{"formula": "HgPu2O2", "sg": "I4/mmm", "xc": "r²SCAN", "average Bader charge of Hg [e]": -0.97, "average Bader charge of Pu [e]": 1.81, "average Bader charge of O [e]": -1.33}
{"formula": "SrCaRh", "sg": "Cmce", "xc": "r²SCAN", "average Bader charge of Sr [e]": 1.15, "average Bader charge of Ca [e]": 1.12, "average Bader charge of Rh [e]": -2.27}
{"formula": "Nb₂Mn", "sg": "I4/mmm, tetragonal", "xc": "r²SCAN", "average Bader charge of Nb [e]": 0.37, "average Bader charge of Mn [e]": -0.74}
{"formula": "Ta₄Nb₃Sn", "sg": "P4/mmm, tetragonal", "xc": "r²SCAN", "average Bader charge of Ta [e]": 0.09, "average Bader charge of Nb [e]": 0.15, "average Bader charge of Sn [e]": -0.84}
{"formula": "Cu₂Au₃Ga₂", "sg": "C2/m, monoclinic", "xc": "r²SCAN", "average Bader charge of Cu [e]": 0.11, "average Bader charge of Au [e]": -0.41, "average Bader charge of Ga [e]": 0.51}
{"formula": "ScCo₄Sn₂Ge₄", "sg": "I4̄2m, tetragonal", "xc": "r²SCAN", "average Bader charge of Sc [e]": 1.60, "average Bader charge of Co [e]": -0.40, "average Bader charge of Sn [e]": 0.31, "average Bader charge of Ge [e]": -0.15}
{"formula": "CrMnInC", "sg": "P3̄m1, trigonal", "xc": "r²SCAN", "average Bader charge of Cr [e]": 1.04, "average Bader charge of Mn [e]": 0.83, "average Bader charge of In [e]": -0.33, "average Bader charge of C [e]": -1.54}
{"formula": "YRhSn₃", "sg": "I4mm, tetragonal", "xc": "r²SCAN", "average Bader charge of Y [e]": 1.68, "average Bader charge of Rh [e]": -1.15, "average Bader charge of Sn [e]": -0.18}
{"formula": "Cs2Mo3As3", "sg": "P-6m2", "xc": "r²SCAN+rVV10", "average Bader charge of Cs [e]": 0.72, "average Bader charge of Mo [e]": 0.53, "average Bader charge of As [e]": -1.01}
{"formula": "Sr₃BCNCl₂", "sg": "Pnma, orthorhombic", "xc": "r²SCAN", "average Bader charge of Sr [e]": 1.53, "average Bader charge of B [e]": 1.81, "average Bader charge of C [e]": -2.51, "average Bader charge of N [e]": -2.19, "average Bader charge of Cl [e]": -0.85}
{"formula": "Hf₆ZrTi", "sg": "Amm2, orthorhombic", "xc": "r²SCAN", "average Bader charge of Hf [e]": -0.17, "average Bader charge of Zr [e]": 0.45, "average Bader charge of Ti [e]": 0.55}
{"formula": "RbInThBr₆", "sg": "P3̄1c, trigonal", "xc": "r²SCAN+rVV10", "average Bader charge of Rb [e]": 0.87, "average Bader charge of In [e]": 0.76, "average Bader charge of Th [e]": 2.45, "average Bader charge of Br [e]": -0.68}
{"formula": "Sr₂MgCu₄Zn₃", "sg": "P4̄m2, tetragonal", "xc": "r²SCAN", "average Bader charge of Sr [e]": 1.37, "average Bader charge of Mg [e]": 1.36, "average Bader charge of Cu [e]": -0.79, "average Bader charge of Zn [e]": -0.32}
{"formula": "Fr₂Tl₃Cl₅", "sg": "C2/m, monoclinic", "xc": "r²SCAN+rVV10", "average Bader charge of Fr [e]": 0.87, "average Bader charge of Tl [e]": 0.71, "average Bader charge of Cl [e]": -0.77}
{"formula": "Rb₃KU₂Te₆", "sg": "C2/m, monoclinic", "xc": "r²SCAN+rVV10", "average Bader charge of Rb [e]": 0.78, "average Bader charge of K [e]": 0.78, "average Bader charge of U [e]": 1.81, "average Bader charge of Te [e]": -1.12}
{"formula": "IrAgZn2", "sg": "P4/mmm", "xc": "r²SCAN", "average Bader charge of Ir [e]": -0.86, "average Bader charge of Ag [e]": -0.13, "average Bader charge of Zn [e]": 0.49}
{"formula": "SrLa2Au", "sg": "P4mm", "xc": "r²SCAN", "average Bader charge of Sr [e]": 1.17, "average Bader charge of La [e]": 0.28, "average Bader charge of Au [e]": -1.72}
{"formula": "La₂C₂F", "sg": "C2/c, monoclinic", "xc": "r²SCAN", "average Bader charge of La [e]": 1.68, "average Bader charge of C [e]": -1.24, "average Bader charge of F [e]": -0.89}
{"formula": "RbSm₂CuS₄", "sg": "Cmcm, orthorhombic", "xc": "r²SCAN", "average Bader charge of Rb [e]": 0.82, "average Bader charge of Sm [e]": 1.94, "average Bader charge of Cu [e]": 0.45, "average Bader charge of S [e]": -1.29}
{"formula": "Tm₃Ni₆Si₂", "sg": "Im3̄m, cubic", "xc": "r²SCAN", "average Bader charge of Tm [e]": 1.43, "average Bader charge of Ni [e]": -0.55, "average Bader charge of Si [e]": -0.40}
{"formula": "Bi₂CdF₁₂", "sg": "P1̄, triclinic", "xc": "r²SCAN+rVV10", "average Bader charge of Bi [e]": 3.01, "average Bader charge of Cd [e]": 1.58, "average Bader charge of F [e]": -0.63}
{"formula": "ScMgZn₂", "sg": "Fm3̄m, cubic", "xc": "r²SCAN", "average Bader charge of Sc [e]": 1.40, "average Bader charge of Mg [e]": 1.54, "average Bader charge of Zn [e]": -1.47}
{"formula": "Ca6IrZn2", "sg": "P21/c", "xc": "r²SCAN", "average Bader charge of Ca [e]": 1.16, "average Bader charge of Ir [e]": -2.71, "average Bader charge of Zn [e]": -2.13}
{"formula": "La2RhIr3Sb4", "sg": "P-4m2", "xc": "r²SCAN", "average Bader charge of La [e]": 1.62, "average Bader charge of Rh [e]": -0.62, "average Bader charge of Ir [e]": -1.24, "average Bader charge of Sb [e]": 0.27}
{"formula": "cesium", "sg": "I4/mmm, tetragonal", "xc": "r²SCAN", "average Bader charge of Cs [e]": 0.02}
{"formula": "VFe4Ga", "sg": "Cmmm", "xc": "r²SCAN", "average Bader charge of V [e]": 0.86, "average Bader charge of Fe [e]": -0.16, "average Bader charge of Ga [e]": -0.23}
{"formula": "Ba₃SiSe₅", "sg": "Pnma, orthorhombic", "xc": "r²SCAN+rVV10", "average Bader charge of Ba [e]": 1.47, "average Bader charge of Si [e]": 2.31, "average Bader charge of Se [e]": -1.34}
{"formula": "KNpF₆", "sg": "P3̄1c, trigonal", "xc": "r²SCAN+U", "average Bader charge of K [e]": 0.93, "average Bader charge of Np [e]": 3.05, "average Bader charge of F [e]": -0.66}
{"formula": "ZnMn3Nb2O9", "sg": "P3c1", "xc": "r²SCAN+U", "average Bader charge of Zn [e]": 1.37, "average Bader charge of Mn [e]": 1.57, "average Bader charge of Nb [e]": 2.81, "average Bader charge of O [e]": -1.30}
{"formula": "La₄IrAsSe₂", "sg": "P2/m, monoclinic", "xc": "r²SCAN+rVV10", "average Bader charge of La [e]": 1.60, "average Bader charge of Ir [e]": -1.93, "average Bader charge of As [e]": -1.72, "average Bader charge of Se [e]": -1.38}
{"formula": "Sr₈Ca₂Mg", "sg": "C2/m, monoclinic", "xc": "r²SCAN", "average Bader charge of Sr [e]": 0.51, "average Bader charge of Ca [e]": -0.76, "average Bader charge of Mg [e]": -1.88}
{"formula": "Cs₂TlCd₂Br₇", "sg": "I4/mmm, tetragonal", "xc": "r²SCAN+rVV10", "average Bader charge of Cs [e]": 0.85, "average Bader charge of Tl [e]": 0.78, "average Bader charge of Cd [e]": 1.09, "average Bader charge of Br [e]": -0.67}